- Sc5Ru4In in P4/mmm: DFT-LDA (remark: doubtful: it includes the strain energy of another functional's geometry) formation energy per atom -0.58 eV per atom
- La2AgAuGa4 in Amm2: DFT (PBEsol) formation energy per atom -0.62 eV per atom